DFT results

compound  symmetry  case  method  remark  substitutional energy [eV]
CeIrIn5  P4/mmm  Ga substituting for In (12-fold site), 1 in 20  PET-OMat-S (machine-learned potential)  -  0.0
tetragonal Ru<sub>2</sub>Al<sub>3</sub>  I4/mmm, No. 139  Ti<sub>Ru</sub>, on 1 of 10 sublattice sites  rVV10  doubtful: it includes the strain energy of another functional's geometry  0.9
orthorhombic Ta<sub>2</sub>O<sub>5</sub>  Cmmm, No. 65  Zr<sub>Ta</sub>, on 1 of 8 sublattice sites  DFT (PBEsol)  -  0.7
MnGa  R-3m  Fe substituting for Mn (site 1 of 3), 1 in 13  r2SCAN+rVV10  doubtful: it includes the strain energy of another functional's geometry  -0.2
BaPdCu5P2  P4/mmm  Se substituting for P, 1 in 8  DFT (r2SCAN)  -  -0.2
MgZnS2  Pna21  Se substituting for S (site 2 of 2), 1 in 16  hybrid DFT (HSE06)  doubtful: it includes the strain energy of another functional's geometry  0.2
In3PAs2  Pm  S substituting for P (site 1 of 2), 1 in 4  DFT (PBEsol)  doubtful  -0.2
beta-YDS  -  Mn on the Y site, 1/6 substitution  DFT (r2SCAN)  -  5.8